{"formula": "Ir2PbGe", "sg": "Pmc21", "xc": "r2SCAN-L", "remark": "doubtful: it includes the strain energy of another functional's geometry", "energy of mixing from IrGe and IrPb in the Pnma structure [meV/atom]": 123.5}